crystal & symmetry & case & theory & remark & result \\
\hline
tungsten molybdenum carbide WMoC & P-3m1 & - & DFT-HSE06 & doubtful: it includes the strain energy of another functional's geometry & formation energy from the elements -0.02 eV atom⁻¹ \\
thallium manganese tin chloride Tl$_{2}$MnSnCl$_{6}$ & R-3 & (11-20)-oriented surface, 11.1 Å film & HSE12 & not the ground state & electron affinity 2.82 eV \\
magnesium beryllium cadmium telluride Mg$_{2}$BeCd$_{3}$Te$_{6}$ & P3m1 & neutral Te-on-Be antisite, 48-atom cell & DFT-PBEsol & - & calculated highest occupied to lowest unoccupied eigenvalue gap 0.152 eV \\
NbNi$_{5}$ intermetallic & F-43m & vanadium at the Nb position, 1 in 4 & HISS & - & electronic density of states near the Fermi level (within about 0.4 eV) 0.442 states/eV per atom \\
KNaMoO2F4 & P4/nmm & (100) surface, 6.0 Å film & HISS & - & calculated minimum direct band gap 5.035 eV \\
Mg$_{2}$Cd$_{3}$S$_{3}$Te$_{2}$ & R3m & - & SevenNet-l3i5 (machine-learned potential) & - & elastic stiffness constant C$_{44}$ 13.83 GPa; polycrystalline Poisson's ratio ν (Hill average) 0.340; v$_{L}$ (polycrystal) 3.884 km/s; transverse elastic wave velocity in the polycrystal 1.911 km/s; Debye characteristic temperature from elastic data 208.1 K \\
MgPd$_{5}$Ag$_{4}$ intermetallic & P4/mmm & (101)-oriented surface, 6.2 Å film & r2SCAN+rVV10 & - & electronic density of states near the Fermi level (within about 0.2 eV) 0.376 states/eV per atom \\
Ba$_{2}$ZnIn$_{3}$Ga$_{4}$ intermetallic & P-4m2 & neutral Ga vacancy (site 3 of 3), 30-atom cell & DFT-r2SCAN & - & mean outward relaxation of the nearest neighbours around the defect -0.025 Å; maximum host-atom displacement 0.268 Å \\
BaCa$_{2}$Au$_{2}$ intermetallic & I4/mmm & - & SevenNet-0 (machine-learned potential) & - & bulk modulus B$_{0}$ 30 GPa \\
palladium platinum germanide PdPtGe & I-4m2 & - & r2SCAN+rVV10 & - & electronic density of states near the Fermi level (within about 0.4 eV) 0.290 states/eV per atom \\
InN (indium nitride) & F-43m & Zr at the In position, 6.25% Zr & r2SCAN+rVV10 & - & calculated highest occupied to lowest unoccupied eigenvalue gap 0.000 eV \\
barium copper silicide BaCuSi & P4/nmm & neutral Si vacancy, 24-atom cell, from the pure elements & DFT-r2SCAN & - & formation energy E$_{f}$ 1.25 eV \\
rhodium silicide RhSi$_{2}$ & C2/m & Co at the Rh position (site 2 of 2), 1 in 12 & DFT-HSE06 & - & energy of substitution 1.21 eV \\
ZrBi & P4/nmm & (001) surface, 6.3 Å film & SG4 & - & surface formation energy 0.36 J m-2 \\
antiperovskite Ca$_{3}$SnO & Pm-3m & - & DFT-r2SCAN & - & photon energy at which the absorption coefficient reaches 10 μm⁻¹ 0.438 eV; spectral reflectance at 589 nm 28.18 %; refractive index at 589 nm 2.978; extinction coefficient at 589 nm 0.871; refractive index at 193 nm 1.018; extinction coefficient at 193 nm 1.537 \\
AuZn intermetallic & P2$_{1}$3 & (001)-oriented surface, 7.5 Å film & DFT-PBEsol & - & work function φ 4.77 eV \\